Simulation summary

Ni7CuAs (P42/mnm); DFT-PBEsol; mass per unit volume 9.42 g/cc; total density of states (TDOS) at EF 1.17 per eV per atom
CaMnP₂ (Amm2, no. 38); DFT-r2SCAN; mass per unit volume 3.36 g/cc; E_coh 3.97 eV atom⁻¹
Sr3PbTe4 (P4/mmm); r²SCAN+rVV10; mass per unit volume 5.60 g/cc; energy relative to the most stable decomposition products 8 meV atom⁻¹; E_coh 4.01 eV atom⁻¹
NaSbO₃ (R3̄c, no. 167); DFT-r2SCAN; mass per unit volume 5.60 g/cc; energy relative to the most stable decomposition products 61 meV atom⁻¹; E_coh 4.16 eV atom⁻¹ [experiment: NaSbO3 (brizziite, R-3): density = 4.95 g/cm³ (calculated from X-ray cell)]
BaCdAsF (P4/nmm, no. 129); r²SCAN+rVV10; mass per unit volume 6.21 g/cc; energy relative to the most stable decomposition products -31 meV atom⁻¹; E_coh 3.99 eV atom⁻¹
Fe6Ge2P (P-62m); DFT-PBE; mass per unit volume 7.82 g/cc; energy relative to the most stable decomposition products 13 meV atom⁻¹; E_coh 4.72 eV atom⁻¹; total density of states (TDOS) at EF 0.75 per eV per atom
Yb₂ScSi₂ (P4/mbm, no. 127); DFT-r2SCAN; mass per unit volume 6.69 g/cc; energy relative to the most stable decomposition products 56 meV atom⁻¹; E_coh 4.17 eV atom⁻¹; total density of states (TDOS) at EF 1.41 per eV per atom
NbSb (P63/mmc); DFT-PBE; mass per unit volume 8.38 g/cc; energy relative to the most stable decomposition products 153 meV atom⁻¹; E_coh 4.98 eV atom⁻¹; total density of states (TDOS) at EF 0.42 per eV per atom